Ta at the Σ17 (530)[001] STGB in bcc Mo, on a Mo site at a distance of 3.6 Å from the grain boundary plane, 1 solute atom per 0.87 nm² of boundary / r2SCAN meta-GGA (remark: this method missed its lab check) / impurity segregation energy with respect to the substitutional position in bulk Mo (negative = attractive) 0.17 eV